{"formula": "monoclinic BiSbS₂Te", "sg": "P2/m", "xc": "PBE+D3(BJ)", "remark": "doubtful", "reciprocal of the direction-averaged inverse hole effective mass [m₀]": 0.424}
{"formula": "MgTiO3", "sg": "C2/m", "experiment": "MgTiO3 (ilmenite structure, R-3): longitudinal speed of sound = 8.38 km/s (polycrystal)", "xc": "PBE", "reciprocal of the direction-averaged inverse hole effective mass [m₀]": 2.642, "polycrystalline shear modulus in the Voigt-Reuss-Hill approximation [GPa]": 35.59, "Young's modulus (Voigt–Reuss–Hill average) [GPa]": 96.70, "isotropic Poisson ratio (VRH)": 0.358, "longitudinal wave velocity of the polycrystalline aggregate [km s⁻¹]": 6.786}
{"formula": "monoclinic La₃LuO₆", "sg": "Cm", "xc": "r2SCAN+D3(BJ)", "remark": "doubtful", "reciprocal of the direction-averaged inverse hole effective mass [m₀]": 2.902}
{"formula": "tetragonal LaYP₂O₈", "sg": "I4̄m2", "xc": "PBE", "remark": "doubtful", "reciprocal of the direction-averaged inverse hole effective mass [m₀]": 3.438}
{"formula": "tetragonal Cs₂SnCl₆ (cesium chlorostannate)", "sg": "I4/mmm", "xc": "r2SCAN", "remark": "doubtful", "reciprocal of the direction-averaged inverse hole effective mass [m₀]": 2.044}
{"formula": "monoclinic Sr₂Pb₂Bi₂AsCl₃", "sg": "Cm", "xc": "PBE", "remark": "doubtful: the gap is so narrow that the bands may be inverted", "reciprocal of the direction-averaged inverse hole effective mass [m₀]": 0.824}
{"formula": "BiSbSeTe2", "sg": "C2/m", "case": "sheet, 1 layer", "xc": "PBE+D3", "remark": "doubtful", "reciprocal of the direction-averaged inverse hole effective mass [m₀]": 0.793}
{"formula": "tetragonal AlIn₂Ga₅As₈", "sg": "I4̄m2", "xc": "PBEsol", "remark": "doubtful: the gap is so narrow that the bands may be inverted", "reciprocal of the direction-averaged inverse hole effective mass [m₀]": 0.050}